Crystal & Symmetry & System & Functional & Remark & d(Cd–C) for the 4 closest C atoms [Å] & Cd–C stretching force constant for the 4 nearest C neighbors [eV/Å²] \\
\hline
C & Fd-3m & point defect Cd$_{C}$, q = -2 & HSE06 hybrid DFT & from a small supercell, whose images affect the defect strongly & 1.90 & 28.5 \\